First-principles data

Within DFT-r2SCAN, Na2HfReO6 [I4/m] is found to have a Re(ε) at 633 nm of 2.3 and a dielectric loss factor ε″ at 633 nm wavelength of 0.15.
Within DFT-r2SCAN, Ir5V [Cmmm, #65] is found to have a Re(ε) at 633 nm of -13 and a dielectric loss factor ε″ at 633 nm wavelength of 44.
La2GeSi [Cmc21] was studied in DFT-r2SCAN, where its Re(ε) at 633 nm equals 5.7 and its dielectric loss factor ε″ at 633 nm wavelength equals 16.
Within DFT-r2SCAN, Y8P3OSe4 [R-3m, #166] is found to have a Re(ε) at 633 nm of -0.80 and a dielectric loss factor ε″ at 633 nm wavelength of 4.0.
Mo6Nb5Zr [Immm, #71] was studied in DFT-r2SCAN, where its Re(ε) at 633 nm equals -3.2 and its dielectric loss factor ε″ at 633 nm wavelength equals 20.
Within DFT-r2SCAN, Ga4PdRh3Ca2 [P-4m2, #115] is found to have a Re(ε) at 633 nm of -9.3 and a dielectric loss factor ε″ at 633 nm wavelength of 16.
Within r2SCAN+rVV10, Bi3Mg4 [I-43d, #220] is found to have a Re(ε) at 633 nm of 7.3 and a dielectric loss factor ε″ at 633 nm wavelength of 26.
ScZnSi [P63/mmc] was studied in DFT-r2SCAN, where its Re(ε) at 633 nm equals 2.7 and its dielectric loss factor ε″ at 633 nm wavelength equals 20.